Calculated properties

r²SCAN predicts that Ta_Pb in beta-plumbic oxide in #136 (1-in-8 replacement) (remark: doubtful) has a substitutional energy of -7.50 eV.
r²SCAN gives As substituting for Ta (site 2 of 2) in 6R-TaS2 in R3m (1 in 8) (remark: doubtful: it includes the strain energy of another functional's geometry) a substitutional energy of 4.32 eV.
optB88-vdW predicts that Ge substituting for Al in Ga3AlP4 in I212121 (1 in 4) (remark: doubtful: it includes the strain energy of another functional's geometry) has a substitutional energy of 2.37 eV.
GGA-PBEsol predicts that S substituting for Br (site 3 of 6) in RbGaBr6 in P1 (1 in 18) has a substitutional energy of 2.38 eV.
HSE06 gives Y_Nb (5-fold site) in tetragonal N₃Nb₄ (1-in-20 replacement) (remark: doubtful: it includes the strain energy of another functional's geometry) a substitutional energy of -0.38 eV.
BEEF-vdW gives In_Au in AuNbZr₆ in #12 (1-in-4 replacement) (remark: doubtful: it includes the strain energy of another functional's geometry) a substitutional energy of 0.21 eV.
HSE06 gives Mo substituting for W (site 2 of 4) in W4Ni3 in P1 (1 in 16) (remark: doubtful: the cells may differ in a second way, such as a distortion that only some of them made, so their differences needn't come from the stated change) a substitutional energy of -0.11 eV.
GGA-PBEsol predicts that Hf_Ca in Au₂CaMg₂ in #139 (1-in-5 replacement) has a substitutional energy of 1.69 eV.
r²SCAN predicts that Cd_Au in Ag₂AuSn in #119 (1-in-8 replacement) (remark: doubtful) has a substitutional energy of 0.51 eV.
r²SCAN predicts that substitutional vanadium on the Hf site in GeHfO₃ in #160 (1-in-9 replacement) (remark: doubtful: it includes the strain energy of another functional's geometry) has a substitutional energy of 4.14 eV.
r²SCAN gives Ga_Sn (site 3 of 6) in AuCuSn₂ in #1 (1-in-12 replacement) a substitutional energy of -0.13 eV.
r2SCAN+D3(BJ)-ATM gives Ba substituting for Ti in rock-salt TiN in Fm-3m (1 in 27) a substitutional energy of 8.87 eV.
r²SCAN predicts that N substituting for O (site 1 of 3) in MgLa2HfO6 in P21/c (1 in 24) has a substitutional energy of 5.56 eV.
LDA gives Cd_In in silver indium ditelluride in #33 (1-in-8 replacement) (remark: doubtful: it includes the strain energy of another functional's geometry) a substitutional energy of 0.39 eV.
r2SCAN+D3(BJ) gives S_Se in Sb₂Se₂Te in #166 (1-in-14 replacement) a substitutional energy of 0.01 eV.
optB86b-vdW gives Ge_Si (next to 6 Fe, 1 Ir and 6 Si) in Fe₃IrSi₄ in #146 (1-in-16 replacement) (remark: doubtful: it includes the strain energy of another functional's geometry) a substitutional energy of 0.96 eV.